Calculated properties

DFT-r2SCAN gives a Ga atom (bonded to 5 O at 1.85 to 2.04 Å) in amorphous 1:4:1 indium-gallium-zinc oxide (defect-free, quenched sample 5) (remark: such values missed their lab check; a learned potential made the glass) a ⁷¹Ga quadrupole coupling C_Q (eQV_zz/h) of -14.6 MHz and an electric field gradient asymmetry parameter of 0.78. LAK on r2SCAN geometries predicts that a Ga atom (bonded to 4 O; 3.01 Å from the defect) at interstitial H (charge -1; as a hydroxyl; nearest metals Ga at 2.5 Å, Zn at 2.5 Å, Zn at 2.5 Å, Ga at 3.0 Å and Ga at 3.0 Å) in amorphous Ga-Zn oxide (Ga:Zn = 2:1) (remark: such values missed their lab check; a learned potential made the glass; metals trap two of the electrons; includes a lasting rearrangement of the glass) has a ⁷¹Ga quadrupole coupling C_Q (eQV_zz/h) of -13.8 MHz.